First-principles data

optB86b-vdW on r2SCAN geometries run on Ru (#194), substitutional Co dopant (remark: not checked against measurements) finished: dissolution energy of Co, referenced to bulk Co = 0.38 eV
HSE06-D3(BJ)//r2SCAN+rVV10 run on amorphous SiO2 with 4.1 OH/nm², methoxo(methyl)bis(methylcyclopentadienyl)hafnium adsorbed on a full inhibitor layer of butylphosphonic acid (bound by BuPO3H2 + OH* → PC4H10O3* + H2O; 3.4 per nm²), less one molecule per cell,, lateral cell area: 1.45 nm² (remark: not checked against measurements; a better pose may have been missed; one patch of a glass that a learned potential made; the slab has a lower form) finished: molecular adsorption energy (negative if bound) = -1.00 eV
r²SCAN run on amorphous mixed oxide of indium, gallium and zinc in the atomic proportions 3:1:1, O atom (bonded to 2 In and 2 Ga; 3.33 Å from the defect) at interstitial H (charge -1; as H on metal; nearest metals In at 1.8 Å, Zn at 1.9 Å, Ga at 2.7 Å, In at 2.9 Å and In at 3.3 Å) (remark: not checked against measurements; a learned potential made the glass; usually not the lowest form at this charge; without the cell's charged background, about 0.2 eV higher per unit of positive charge; with the core hole its sign may differ) finished: initial-state O 1s core-level binding energy shift relative to the O average in the defect-free film = 0.60 eV, initial-state O 1s core-level binding energy shift relative to the same atom in the defect-free structure = 0.07 eV
rev-vdW-DF2 run on adsorbed cyclo-CH2CH2CHCHCH on the (111) surface of iridium (remark: this method missed its lab check) finished: E_form using CH4 gas and H2 gas as references = 3.53 eV
r2SCAN-D4//ωB97X-D3(BJ) run on dissociative electron attachment to gas-phase MoH(CO)2 yielding H⁻ and Mo(CO)2 (remark: not checked against measurements; a ground state's spin is unsure) finished: 0 K thermochemical threshold energy = 2.10 eV
PBE0-D3(BJ)//ωB97X-D3(BJ) run on gas-phase dissociative electron attachment e⁻ + SiH3CH2SiH2Me → SiH3CH2SiH2⁻ + CH3, parent molecule: 1,3-disilabutane (remark: not checked against measurements) finished: 0 K thermochemical threshold energy = 2.31 eV
a collision-limit estimate on PBE0-D3(BJ) run on gas-phase reaction MoCl5(NH2) → MoCl5 + NH2 (remark: not checked against measurements) finished: upper bound on log10(k∞/s⁻¹) at 200 °C = 2.8, upper bound on log10(k∞/s⁻¹) at 300 °C = 5.5, upper bound on log10(k∞/s⁻¹) at 400 °C = 7.4
r²SCAN run on amorphous InGaZnO4 (a-InGaZnO4), O atom (bonded to 1 Ga and 3 Zn; 3.45 Å from the defect) at interstitial H (charge +1; as a hydroxyl; nearest metals Ga at 2.5 Å, Zn at 2.5 Å, Zn at 2.5 Å, Zn at 2.6 Å and Ga at 3.0 Å) (remark: not checked against measurements; a learned potential made the glass; without the cell's charged background, about 0.2 eV higher per unit of positive charge; with the core hole its sign may differ) finished: initial-state O 1s core-level binding energy shift relative to the O average in the defect-free film = 0.20 eV, initial-state O 1s core-level binding energy shift relative to the same atom in the defect-free structure = 0.14 eV
HSE06 (partly with r2SCAN force constants) + T-matrix and Boltzmann transport run on Si-I, substitutional Hf dopant, charge-neutral defect, Hf displaced from the lattice site after relaxation (remark: the same calculation in r2SCAN missed its lab check; from a small supercell, whose images affect the defect strongly) finished: concentration of defects at which the phonon thermal conductivity at room temperature falls by 10% = 9.8e+17 cm^-3, concentration of defects at which the phonon thermal conductivity at room temperature falls by 50% = 2.1e+19 cm^-3
r²SCAN run on Σ27 (552)[1-10] symmetric tilt grain boundary in bcc Fe (remark: r2SCAN probably overstates its magnetism) finished: distance from the center of the largest interstitial hole to the nearest nucleus = 1.92 Å
r2SCAN+rVV10 on rescaled rev-vdW-DF2 geometries run on W incorporated at one Si lattice site in the surface plane of CoSi(100) with mixed Co–Si termination (remark: the same calculation in rev-vdW-DF2 missed its lab check on pure metals; the slab may have a lower magnetic state) finished: seg. energy (ref. like site at depth 4.4 Å, negative favors this site) = 0.05 eV
r²SCAN run on Al monovacancy diffusion within the plane of the Σ3(111)[1-10] STGB in RhAl (CsCl prototype) (remark: not checked against measurements) finished: barrier height for diffusive migration along [1-10] = 1.89 eV, barrier height for diffusive migration along [11-2] = 1.89 eV, minimum migration barrier over directions, relative to the bulk value = -0.33 eV, migration barrier in the easiest direction minus the bulk's, plus the segregation energy = -1.04 eV
optB88-vdW//rev-vdW-DF2 run on the reaction 1/2 [NiCl2]2(g) + 1/3 SiH3CH3(g) → Ni(s) + 1/3 SiCl3CH3(g) + HCl(g) (remark: this method missed its lab check, putting depositions too far uphill) finished: electronic energy of reaction = -1.65 eV, ΔG_rxn (200 °C, each gas at 1 bar) = -1.75 eV, ΔG_rxn (300 °C, each gas at 1 bar) = -1.77 eV, ΔG_rxn (400 °C, each gas at 1 bar) = -1.80 eV
ωB97X-D3(BJ) run on transition state of the gas-phase protolysis IrCp(CO)2 + HI → IrI(CO)2 + CpH, singlet PES finished: interatomic distance R(H-C) of the incipient bond = 1.31 Å, Mayer bond index for the forming H-C bond = 0.52
r2SCAN+rVV10 run on wurtzite Al0.75Sc0.25N co-doped with Ti on 8.33% of cation sites and C on 8.33% of anion sites, zero pressure, one Al32Sc12Ti4C4N44 SQS finished: static dielectric constant perpendicular to c at fixed strain = 10.10, static k value along c at fixed strain = 14.60
r2SCAN+rVV10 run on clean Pt(111) surface, butanethiol adsorbed, lateral cell area: 1.07 nm² (remark: its electronic state is in doubt) finished: molecular adsorption energy (negative if bound) = -1.99 eV
r2SCAN + dilute-defect thermodynamics run on Al3Ta (#139), Al antisite on the Ta site, D0₂₂ phase (remark: not checked against measurements) finished: effective energy of formation of the defect at low temperature, stoichiometric crystal = 2.44 eV
DD-PBE0 on HSE06 geometries run on 4H-SiC, interstitial H neighboring B at the Si position, 4H polytype, charge -1, spin 1/2, on the hexagonal site of Si, about C3v symmetry, nucleus: Si with 4 C at 1.88 to 1.89 Å, 4.77 Å from the atom with the most spin, mean of 3 alike finished: site spin magnetisation (Voronoi-cell integration) = 0.002 electrons
optB88-vdW//rev-vdW-DF2 run on the reaction MoCl5* → MoCl4* + Cl* on Mo(110) precovered with 23.2 B per nm², 1.12 nm² cell (remark: the same calculation in rev-vdW-DF2 missed its lab check on clean surfaces' barriers; the clean surface's value is doubtful; the saddle is mainly another motion than the bond's breaking; it binds differently on the clean surface; further bonds break past the saddle) finished: change in transition-state energy from the clean surface, with both energies relative to the gas = 5.08 eV
transition-state theory on HSE06-D3(BJ)//r2SCAN+rVV10 run on amorphous HfO2 with 6.7 OH/nm², reaction O-H* + ZrCl4 → O-ZrCl3* + HCl, supercell area 1.19 nm², p_gas = 10 Pa (remark: r2SCAN+rVV10 missed its lab check on sticking probabilities; includes a surface proton's move; one patch of a glass that a learned potential made; with estimated vibrations) finished: log10(net TOF / s⁻¹) at 150 °C, without competing reactions = 1.7, log10(net TOF / s⁻¹) at 250 °C, without competing reactions = 3.7, log10(net TOF / s⁻¹) at 350 °C, without competing reactions = 4.1, log10(net TOF / s⁻¹) at 450 °C, without competing reactions = 4.1
rev-vdW-DF2 run on CH3C(CH2)NCH adsorbed on Si-terminated CoSi2(111) finished: shortest C-Si distance (adsorbate C, surface Si) = 1.91 Å, shortest C-Co distance (adsorbate C, surface Co) = 2.20 Å, longest intra-adsorbate C-N bond length = 1.35 Å, C–C bond distance in the adsorbate = 1.50 Å
HSE run on zinc-blende GaAs, interstitial N, charge 0, spin 1/2, about C2v symmetry, nucleus: Ga with 4 As at 2.46 to 2.49 Å, 6.28 Å from the atom with the most spin, mean of 2 alike (remark: the isotropic part lacks core polarization) finished: Fermi contact term for ⁶⁹Ga = 26.7 MHz, ⁶⁹Ga anisotropic hyperfine parameter b (A∥ = a + 2b) = 2.14 MHz
rev-vdW-DF2 run on CpH adsorbed on Al-terminated RuAl(100) (remark: this method missed its lab check) finished: surface binding energy of the adsorbate, E_b (negative if bound) = -1.52 eV, E_form using CH4 gas and H2 gas as references = 4.48 eV
r2SCAN+rVV10 run on vacuum-separated ZrO2 (100) slab containing 6 cation planes and constructed from the antipolar orthorhombic structure (space group Pbca), planes indexed using lattice constants 10.1, 5.3, 5.1 Å, after adsorption of 2 NH3 on each face of the 27 Å² cell (remark: not checked against measurements; sensitive to the arrangement of H; the k-mesh can miss a band edge) finished: EA (bulk band edge, mean of both faces) = 0.30 eV